First-principles data

InAs, sodium on the indium site (Na(In)), 1/16 substitution; hybrid DFT (HSE06) (remark: doubtful); M_tot per cell 0.230 Bohr magnetons; max. atomic spin moment ms 0.019 Bohr magnetons
RbCrF6 [R-3]; BLYP; average volume per atom 16.7 A^3/atom
delafossite CuScO2 [R-3m]; optPBE-vdW; elastic stiffness c44 19.31 GPa; isotropic Poisson ratio (VRH) 0.349; longitudinal sound velocity vl (polycrystalline) 6.642 km s⁻¹; transverse sound velocity vt of the polycrystalline aggregate 3.202 km s⁻¹; elastic Debye temperature θD 454.0 K
Zr8C3N4 [C2/m], neutral missing zirconium atom (v(Zr)) (next to 3 C and 3 N), 30-site supercell; r²SCAN-L; density of states within about 0.4 eV of the Fermi energy 0.300 states/eV per atom
Ba2LaRh [P4/nmm], (101) slab, 12.0-Å-thick slab; DFT (r2SCAN); calculated energy gap 0.00 eV
TiMo2Se2Te4 [P3m1], bismuth on the tellurium site (Bi(Te)) (site 2 of 4), 1/16 substitution; r²SCAN+rVV10; unit-cell parameter a 3.514 Å; c 21.24 Å; ⟨dNN⟩ (dopant site, 3-fold coordination) 2.886 Å; volume change per atom -0.119 %
MgMn2F6 [R-3], (0001) slab, 10.1-Å-thick slab; DFT (r2SCAN); magnetization M 1.11 μB per atom
MgPbSnSe3 [P3m1], (11-20) surface, 6.2 Å film; DFT-LDA; electron affinity χ 4.22 eV
Hf2CoCu3Al2 [P3m1], neutral missing copper atom (v(Cu)) (next to 3 Al, 1 Co, 3 Cu and 4 Hf), 32-atom cell, μi = μi(pure element); hybrid DFT (HSE06) (remark: doubtful: it includes the strain energy of another functional's geometry); ΔEf 1.45 eV
KRhF6 [R-3m], (11-20) slab, 3.8-Å-thick slab; hybrid DFT (HSE06); magnetization M 0.25 μB per atom
Ni3In [Pm-3m], (311) surface, 5.6 Å film; DFT (PBEsol); WF 4.45 eV
Na5NpO6 [C2/m], nitrogen on the oxygen site (N(O)) (site 1 of 2), 1/18 substitution; PBEsol+SOC (remark: doubtful: the moment doesn't fit the electron count, so bands are partly filled on this k-mesh); M_tot per cell 0.762 Bohr magnetons; max. atomic spin moment ms 0.241 Bohr magnetons; largest magnitude of the atomic orbital moment μL 0.082 Bohr magnetons
Pb3SeTe2 [C2/c], (010) slab, 13.4-Å-thick slab; HISS; calculated energy gap 1.52 eV
Ge6SSeTe4 [P1], bromine on the selenium site (Br(Se)), 1/4 substitution; hybrid DFT (HSE06); calculated maximum gap around the Fermi energy 0.702 eV; calculated occupied-unoccupied gap 0.000 eV
SiC2N4 [Pn-3m]; HSE06+BSE; median energy of optical transitions 5.586 eV
Sr2NiO3Cl, (100) thin film, ~8 Å thick, outermost Ni replaced by Mn; hybrid DFT (HSE06); max. atomic spin moment ms 2.992 Bohr magnetons
MoNi2Cu [P4/mmm], zinc on the nickel site (Zn(Ni)), 1/16 substitution; r²SCAN+rVV10; density of states within about 0.4 eV of the Fermi energy 0.709 states/eV per atom
Cu [C2/m], substitutional iron impurity (Fe(Cu)) (site 1 of 2), 1/27 substitution; DFT (r2SCAN); density of states within about 0.4 eV of the Fermi energy 0.336 states/eV per atom; DOS spin polarization near EF -19.25 %; M_tot per cell 2.821 Bohr magnetons; max. atomic spin moment ms 2.975 Bohr magnetons
TlCNS [Pbcm], (010) slab, 16.7-Å-thick slab; hybrid DFT (HSE06); calculated energy gap 2.85 eV
ScCrO4 [I4_1/amd]; N12; density of states within about 0.4 eV of the Fermi energy 0.395 states/eV per atom; DOS spin polarization near EF 90.66 %; max. atomic spin moment ms 0.872 Bohr magnetons
Na3VO3S [R3c]; DFT (r2SCAN); unit-cell parameter a 8.505 Å; c 12.12 Å
Cd5Zn3S3Se5 [P3m1], Te substituting for S (site 1 of 3), 1 in 9; r²SCAN-L (remark: doubtful: it includes the strain energy of another functional's geometry); energy of substitution 0.35 eV
YbNi2Si2 [I4/mmm], cobalt on the nickel site (Co(Ni)), 1/10 substitution; DFT (r2SCAN) (remark: doubtful: the average over energy may be far from the value at the Fermi level itself, and can even change the other way); density of states within about 0.4 eV of the Fermi energy 2.372 states/eV per atom
rock-salt TaC [Fm-3m], Al substituting for Ta, 1 in 16; DFT (PBEsol) (remark: doubtful); energy of substitution 1.94 eV
NiYb [Pnma], (010) slab, 7.8-Å-thick slab; BEEF-vdW (remark: doubtful: it includes the strain energy of another functional's geometry); E_surf 1.06 J/m2
GaSiTe4 [I-4], Zn substituting for Ga, 1 in 8; PET-OMAD-S (machine-learned potential); energy of substitution 0.43 eV
SbSeCl [P6_3mc], tellurium on the selenium site (Te(Se)), 1/18 substitution; BEEF-vdW; calculated maximum gap around the Fermi energy 1.136 eV; calculated occupied-unoccupied gap 1.136 eV
InAl3P4 [P-4m2], tin on the indium site (Sn(In)), 1/4 substitution; DFT (r2SCAN); calculated maximum gap around the Fermi energy 1.744 eV; calculated occupied-unoccupied gap 0.000 eV
Fe7Ga3 [C2/m], (100) slab, 12.7-Å-thick slab; r²SCAN+rVV10; calculated energy gap 0.00 eV
Cu2MoBr6 [R-3]; r²SCAN+D3(BJ); average volume per atom 25.6 A^3/atom
VNbO4 [I-4m2], phosphorus on the oxygen site (P(O)) (next to 1 Nb and 2 V), 1/20 substitution; DFT (r2SCAN); DOS spin polarization near EF 70.85 %; M_tot per cell 6.652 Bohr magnetons; max. atomic spin moment ms 1.624 Bohr magnetons
Sc3Pd2In3 [P-62m]; DFT (r2SCAN); unit-cell parameter a 7.448 Å; c 3.379 Å